amorphous SiO₂ with an orthorhombic Hf₀.₅Zr₀.₅O₂(100) overlayer, Si atom (bonded to 4 O at 1.58 to 1.64 Å; 3.9 Å from the defect's centre; 0.5 Å into the amorphous SiO2 from the interface) at interstitial H (charge +1; 1.0 Å into the amorphous SiO2 from the interface) in a stack by PBEsol ΔSCF on HSE06 geometries (remark: atoms' shifts narrowly missed their lab check; one small model of the interface; the alloy is an ordered stand-in; the frozen core made Si's shifts 12% too large in test molecules) => Si 2p binding energy shift relative to the average inside the defect-free amorphous SiO₂ -0.57 eV, silicon 2p chemical shift excluding final-state screening, referred to the average photoemission line inside the amorphous SiO₂ film without the defect -0.04 eV, core-hole screening part of the silicon 2p XPS peak shift from the mean position inside the defect-free amorphous SiO₂ layer -0.53 eV
4H-SiC (P63mc), Au on Si's site, 4H polytype, charge -3, on the Si site with 4 C at 1.89 to 1.90 Å, atom: Si with 4 C at 1.79 to 1.91 Å, 3.1 Å from the defect by HSE06 ΔSCF on r²SCAN geometries (remark: such values missed their lab check; the frozen core may make Si's shifts 10 to 20% too large) => Si 2p XPS chemical shift vs. the equivalent site in the defect-free crystal -1.46 eV, Si 2p core-level binding energy shift relative to the average over Si sites in the perfect crystal -1.44 eV
SiO₂ on (111) silicon, Si atom (bonded to 3 Si at 2.35 to 2.36 Å; 0.0 Å from the defect's centre; 0.7 Å into the Si from the interface) at a Si dangling bond (backed by three Si, a centre of the Pb family) (charge -1; 0.7 Å into the Si from the interface) in a stack by HSE06 ΔSCF (remark: atoms' shifts narrowly missed their lab check; one small model of the interface; the frozen core made Si's shifts 12% too large in test molecules) => EB(Si 2p, with defect) − EB(Si 2p, same atom without defect) -1.48 eV
m-HfO₂(001) on a-SiO₂, Si atom (bonded to 4 O at 1.62 to 1.66 Å; 2.7 Å from the defect's centre; 4.4 Å into the amorphous SiO2 from the interface) at an O vacancy (charge +2; 6.2 Å into the amorphous SiO2 from the interface) in a stack by PBEsol ΔSCF on HSE06 geometries (remark: atoms' shifts narrowly missed their lab check; one small model of the interface; includes a wider rearrangement of the stack; atoms move off their sites; the frozen core made Si's shifts 12% too large in test molecules; not converged with the cell's size) => EB(Si 2p, with defect) − EB(Si 2p, same atom without defect) 0.75 eV, Si 2p chemical shift due to initial-state effects, relative to the same atom in the defect-free system 0.82 eV
SiO₂ layer on the 4H-SiC(1-100) surface, Si atom (bonded to 4 C at 1.84 to 1.93 Å; 2.1 Å from the defect's centre; 1.1 Å into the 4H-SiC from the interface) at interstitial H (charge -1; 1.7 Å into the 4H-SiC from the interface) in a stack by PBEsol ΔSCF on HSE06 geometries (remark: atoms' shifts narrowly missed their lab check; one small model of the interface; the frozen core made Si's shifts 12% too large in test molecules) => EB(Si 2p, with defect) − EB(Si 2p, same atom without defect) -0.51 eV, Si 2p chemical shift due to initial-state effects, relative to the same atom in the defect-free system -0.53 eV, ΔEB^final(Si 2p), screening term only, vs. the same atom without the defect 0.02 eV
SiO₂ on InGaZnO₄ (both amorphous, model 2), Si atom (bonded to 1 H at 1.53 Å and 3 O at 1.58 to 1.60 Å; bonded to the added H; 3.4 Å into the amorphous SiO2 from the interface) at an O vacancy with added 2 H (charge +2; 1.1 Å into the amorphous SiO2 from the interface) in a stack by r²SCAN ΔSCF on HSE06 geometries (remark: atoms' shifts narrowly missed their lab check; one small model of the interface; the frozen core made Si's shifts 12% too large in test molecules) => Si 2p binding energy shift relative to the average inside the defect-free amorphous SiO₂ 0.55 eV
HfO₂ on (001) silicon, Si atom (bonded to 1 N at 1.83 Å and 3 Si at 2.34 to 2.47 Å; bonded to the added N; 1.7 Å into the Si from the interface) at a Si dangling bond (backed by three Si) with N in place of the Si (charge 0; 1.0 Å into the Si from the interface) in a stack by PBEsol ΔSCF on HSE06 geometries (remark: atoms' shifts narrowly missed their lab check; one small model of the interface; the frozen core made Si's shifts 12% too large in test molecules) => Si 2p core-level binding-energy shift ΔEB from the average peak position inside the pristine silicon 0.84 eV, ΔE_init(Si 2p) relative to the mean binding energy inside the defect-free Si 0.81 eV, core-hole relaxation contribution to the Si 2p photoelectron binding-energy shift, with zero at the mean line inside the defect-free silicon 0.03 eV
SiO₂ over Si₃N₄, Si atom (bonded to 1 O at 1.62 Å and 3 N at 1.68 to 1.77 Å; bonded to the added O; 2.2 Å into the amorphous Si3N4 from the interface) at interstitial O (charge 0; 2.4 Å into the amorphous Si3N4 from the interface) in a stack by PBEsol ΔSCF on HSE06 geometries (remark: atoms' shifts narrowly missed their lab check; one small model of the interface; atoms move off their sites; the frozen core made Si's shifts 12% too large in test molecules) => Si 2p binding energy shift relative to the average inside the defect-free amorphous Si₃N₄ 0.49 eV, silicon 2p chemical shift excluding final-state screening, referred to the average photoemission line inside the amorphous Si₃N₄ film without the defect 0.26 eV, core-hole screening part of the silicon 2p XPS peak shift from the mean position inside the defect-free amorphous Si₃N₄ layer 0.23 eV
Si4O5N2 on Si(001), Si atom (bonded to 1 H at 1.50 Å and 3 Si at 2.32 to 2.36 Å; 4.6 Å from the defect's centre; 0.9 Å into the Si from the interface) at interstitial H (charge +1; 1.3 Å into the Si from the interface) in a stack by HSE06 ΔSCF (remark: atoms' shifts narrowly missed their lab check; one small model of the interface; the frozen core made Si's shifts 12% too large in test molecules) => EB(Si 2p, with defect) − EB(Si 2p, same atom without defect) 0.31 eV
Si₃N₄/Al₀.₂₅Ga₀.₇₅N stack with interfaces on the polar Al₀.₂₅Ga₀.₇₅N faces, Si atom (bonded to 2 N at 1.81 to 1.84 Å and 2 Si at 2.25 to 2.31 Å; 1.1 Å from the defect's centre; 3.7 Å into the amorphous Si3N4 from the interface at the N face (000-1) of Al0.25Ga0.75N) at an N vacancy (charge 0; spin moment 1 μB; 3.7 Å into the amorphous Si3N4 from the interface at the N face (000-1) of Al0.25Ga0.75N) in a stack by r²SCAN ΔSCF on HSE06 geometries (remark: atoms' shifts narrowly missed their lab check; one small model of the interface; the mean of any spin-split line; the carrier is trapped on other atoms nearby; the frozen core made Si's shifts 12% too large in test molecules) => Si 2p binding energy shift relative to the average inside the defect-free amorphous Si₃N₄ -1.12 eV
SiO₂/GaN stack with interfaces on the polar GaN faces, Si atom (bonded to 3 O at 1.60 to 1.66 Å and 1 N at 1.78 Å; 2.4 Å from the defect's centre; 1.1 Å into the amorphous SiO2 from the interface at the N face (000-1) of GaN) at an O vacancy (charge +2; 1.3 Å into the amorphous SiO2 from the interface at the N face (000-1) of GaN) in a stack by PBEsol ΔSCF on HSE06 geometries (remark: atoms' shifts narrowly missed their lab check; one small model of the interface; includes a wider rearrangement of the stack; the frozen core made Si's shifts 12% too large in test molecules) => Si 2p binding energy shift relative to the average inside the defect-free amorphous SiO₂ 0.91 eV, silicon 2p chemical shift excluding final-state screening, referred to the average photoemission line inside the amorphous SiO₂ film without the defect 1.62 eV, core-hole screening part of the silicon 2p XPS peak shift from the mean position inside the defect-free amorphous SiO₂ layer -0.71 eV
commensurately grown Si₀.₅Ge₀.₅ on the (001) surface of silicon, Si atom (bonded to 3 Si at 2.35 to 2.63 Å and 1 Ge at 2.40 Å; 2.1 Å from the defect's centre; 2.1 Å into the Si0.5Ge0.5 from the interface) at a Ge vacancy (charge -2; 3.5 Å into the Si0.5Ge0.5 from the interface) in a stack by PBEsol ΔSCF on HSE06 geometries (remark: atoms' shifts narrowly missed their lab check; one small model of the interface; the frozen core made Si's shifts 12% too large in test molecules) => Si 2p core-level shift relative to the mean binding energy inside defect-free Si₀.₅Ge₀.₅ -0.59 eV, initial-state (IS) core-level shift ΔEIS of Si 2p, with the mean binding energy inside the defect-free Si₀.₅Ge₀.₅ taken as zero -0.41 eV, screening contribution to the Si 2p core-level shift, referenced to the average inside the Si₀.₅Ge₀.₅ without the defect -0.18 eV
Si₃N₄/GaN stack with interfaces on the polar GaN faces, Si atom (bonded to 3 N at 1.73 to 1.80 Å; 1.7 Å from the defect's centre; 4.5 Å into the amorphous Si3N4 from the interface at the Ga face (0001) of GaN) at an N vacancy (charge 0; spin moment 1 μB; 3.4 Å into the amorphous Si3N4 from the interface at the Ga face (0001) of GaN) in a stack by PBEsol ΔSCF on HSE06 geometries (remark: atoms' shifts narrowly missed their lab check; one small model of the interface; the mean of any spin-split line; the frozen core made Si's shifts 12% too large in test molecules) => EB(Si 2p, with defect) − EB(Si 2p, same atom without defect) -0.80 eV